According to r2SCAN, rhombohedral HgIn4Sb4Se (R3m, #160) (+1.6% [11-20] uniaxial strain) has a mean atomic volume of 34 Å^3/atom.

At the PBEsol level, orthorhombic MnCo2Al2Ga2 (F222, #22) shows a formation energy from the elements of -0.4 eV/atom.

At the r2SCAN+D3(BJ) level, Sc5Ag4Al (P4/mmm) shows a density of states within about 0.2 eV of the Fermi energy of 0.652 states/eV per atom.

At the r2SCAN level, rhombohedral Ge5Si2 (R3m, #160) (under an applied pressure of 3 GPa) shows an electron band mass of 0.25 m0.

According to PBEsol, Na2CAs2 (I4/mmm) (remark: doubtful) has a one-third of the trace of the high-frequency dielectric tensor of 6.629 and a long-wavelength refractive index n∞ averaged over polarisation directions of 2.575.

According to rev-vdW-DF2, trigonal Al3B3N4P2 (P3m1, #156) has a mean atomic volume of 11 Å^3/atom.

At the PET-OMat-S (machine-learned potential) level, rhombohedral Cs3Rb2CuSbP (R3m, #160) shows a mean atomic volume of 40 Å^3/atom.

According to vdW-DF2, CaFeIrGe2 (I-4m2) (+1.5% biaxial strain in the (100) plane) has a magnetic moment per atom of 0.3 μ_B/atom.

According to LDA, monoclinic La4InSbSe2 (P2/m, #10) has a density of states within about 0.2 eV of the Fermi energy of 0.438 states/eV per atom.

According to r2SCAN, α-lead dioxide (-1.6% [100] uniaxial strain) has a strain energy per atom of 0.969 meV per atom and a σ (uniaxial, tension positive) of -1.332 GPa.

According to PBEsol, monoclinic FeAu5 (C2/m, #12) has a theoretical energy band gap of 0.0 eV.

According to PET-OMat-S+D3(BJ) (machine-learned potential), monoclinic CuNCO (P21/m, #11) (-0.75% (001) biaxial strain) has a mean atomic volume of 13 Å^3/atom.

At the HSE06 level, monoclinic CoPd4In3 (P2/m, #10) shows a magnetic moment per atom of 0.0 μ_B/atom.

At the rVV10 level, trigonal VSn3S7Se (P3m1, #156) (-2% (0001) biaxial strain) shows a density of states within about 0.4 eV of the Fermi energy of 0.298 states/eV per atom, a DOS spin polarization near EF of 68.45 %, a largest on-site spin moment of 1.124 Bohr magnetons, a strain energy per atom of 6.762 meV per atom and an average in-plane normal stress (+ tensile, − compressive) of -2.517 GPa.

According to r2SCAN, MnFe2Cd (P4/mmm) has an incompressibility of 98 GPa.

According to HLE16, MgHg2STe2 (Cm) has a theoretical energy band gap of 0.9 eV.

At the PET-OMat-S (machine-learned potential) level, hexagonal Ta2WN3 (P-6, #174) shows an elastic stiffness constant C44 of 175.2 GPa, a Voigt-Reuss-Hill Poisson ratio ν_VRH of 0.290, a polycrystalline longitudinal sound velocity of 6.084 km s⁻¹, a polycrystalline shear wave velocity of 3.310 km s⁻¹ and a Debye temperature from elastic constants of 489.4 K.

According to LDA, tetragonal PdIn2Br4Cl2 (I4/mmm, #139) has a formation energy from the elements of -0.9 eV/atom.

According to r2SCAN, LuSF (P4/nmm) has an elastic stiffness constant C33 of 192.2 GPa, an elastic stiffness constant C44 of 61.65 GPa, a Voigt-Reuss-Hill Poisson ratio ν_VRH of 0.273, a polycrystalline longitudinal sound velocity of 5.047 km s⁻¹, a polycrystalline shear wave velocity of 2.820 km s⁻¹ and a Debye temperature from elastic constants of 376.4 K.

According to CHGNet 0.3.0 (machine-learned potential), hexagonal Mn2Ge (P63/mmc, #194) (+1.5% (0001) biaxial strain) has a strain energy per atom of 3.927 meV per atom and an average in-plane normal stress (+ tensile, − compressive) of 3.239 GPa.

At the r2SCAN+D3(BJ) level, monoclinic C21H12OTe2 (P2/c, #13) (remark: doubtful: the cells may differ in a second way, such as a distortion that only some of them made, so their differences needn't come from the stated change; without LO-TO splitting) shows a top zone-centre optical mode of 3197 cm⁻¹.

At the HISS level, cubic NaAc2FeO6 (Fm-3m, #225) (remark: not the ground state) shows a largest on-site spin moment of 2.843 Bohr magnetons.

At the PBEsol level, tetragonal CuBeSe2 (I-42d, #122) shows a mean atomic volume of 18 Å^3/atom.

At the PET-OMat-S (machine-learned potential) level, monoclinic LuS2 (P21/c, #14) shows a mean atomic volume of 19 Å^3/atom.

At the HISS level, V (Im-3m) (+2.25% uniaxial strain along [111]) shows a theoretical energy band gap of 0.0 eV. Experimentally, unstrained V (Im-3m) has a band gap of 0 eV (a metal, no gap).

According to LDA, tetragonal Ru7Ir (P4/mmm, #123) has a density of states within about 0.2 eV of the Fermi energy of 1.868 states/eV per atom, a DOS spin polarization near EF of -1.77 % and a largest on-site spin moment of 0.401 Bohr magnetons.

According to r2SCAN, rhombohedral SnPb4Se5 (R-3m, #166) (+1.2% [1-100] uniaxial strain) has a length of lattice vector a of 4.383 Å, a c of 53.00 Å, a crystal density of 7.638 g/cm³, an average nearest-neighbor distance of 3.068 Å, a shortest Sn nearest-neighbour distance of 3.029 Å and a first-shell Sn bond distance (max.) of 3.041 Å.

According to r2SCAN+D3(BJ), monoclinic C7H5As (Pc, #7) has a formation energy from the elements of 0.3 eV/atom.

According to r2SCAN, rhombohedral GaB4P5 (R3m, #160) (-1.5% (0001) biaxial strain) has a strain component in the direction normal to (0001) of 0.541 %.

At the HSE06 level, hexagonal Ba2SrI6 (P-62m, #189) (+0.8% [11-20] uniaxial strain) shows a theoretical smallest direct gap of 3.791 eV, a strain energy per atom of 0.194 meV per atom and a σ (uniaxial, tension positive) of 0.176 GPa.

At the rev-vdW-DF2 level, triclinic C6H12N2PdS4 (P-1, #2) (remark: doubtful) shows an electron band mass of 5.13 m0.

At the r2SCAN level, triclinic C24H18N6 (P-1, #2) (under an applied pressure of 1 GPa) shows a theoretical energy band gap of 0.2 eV.